When the point defect Ni_Pd in La2PdGe2 (C2/m, No. 12) (1 in 6) is calculated with HSE06, the ΔE_sub is 1.05 eV.
We ran HSE06 on Ga2Sn2Bi (P4/mbm, No. 127) and found that its mean density of states in a window of roughly ±0.2 eV centred on EF is 0.441 states/eV per atom.
We ran PBEsol on the point defect Cd_In in wurtzite indium(III) arsenide (P63mc, No. 186) (1 in 18) and found that its theoretical gap between the highest occupied and lowest unoccupied levels is 0.000 eV.
We ran r²SCAN+rVV10 on the (110) surface of Zn2OS (I-42d, No. 122) (3.5 Å film) and found that its electron affinity (EA) is 3.39 eV.
We ran HSE06 on the (10-10) surface of Ba2Pt4InSn (P-3m1, No. 164) (8.0 Å film) and found that its work function Φ is 3.36 eV.
We ran PET-OMat-S (machine-learned potential) on BaNiGe (P4/nmm, No. 129) and found that its lowest zone-center optical phonon frequency (negative if imaginary) is 20.26 cm⁻¹.
We ran r²SCAN+D3(BJ) on the neutral point defect V_Se (site 3 of 3) in WSe6ICl6 (P-1, No. 2) (28-atom cell, from the pure elements) and found that its ΔEf is 0.45 eV.
We ran OFR2 on the point defect Cl_O (next to 2 Ti) in Sr3NbTi2O9 (P-3m1, No. 164) (1 in 27) and found that its mean density of states in a window of roughly ±0.4 eV centred on EF is 0.219 states/eV per atom.
When Sb substituting for Se (site 5 of 5) in W3MoS3Se5 (Pm) (1 in 20) is calculated with r²SCAN+rVV10, the a-axis length is 5.644 Å, the length of lattice vector b is 3.264 Å, the c lattice constant is 12.95 Å, the ⟨d⟩ from the doped site to its 3 NNs is 2.730 Å and the volumetric strain based on volume per atom is 0.374 %.
We ran BEEF-vdW on the point defect In_Zn in HfPd9Zn2 (P4/mmm, No. 123) (1 in 4) and found that its mean density of states in a window of roughly ±0.4 eV centred on EF is 0.777 states/eV per atom.
We ran r2SCAN on the (11-20) surface of Ti4InSiC2 (P-6m2, No. 187) (6.1 Å film) and found that its E_surf is 2.35 J/m².
We ran LDA on the neutral point defect Cd_Zn in CdZn3S3Te (R3m, No. 160) (32-atom cell) and found that its theoretical widest DOS gap near the Fermi level EF is 0.761 eV and its theoretical gap between the highest occupied and lowest unoccupied levels is 0.761 eV.